First-principles data

Bi1 Mn4 Pd4 Sb3 (#215)
functional: PBEsol
total magnetic moment per atom: 1.4 μB/atom

O2 S5 Se1 Si4 (#1)
functional: r2SCAN+D3(BJ)
ε_∞ (isotropic average): 4.213
direction-averaged n(0): 2.053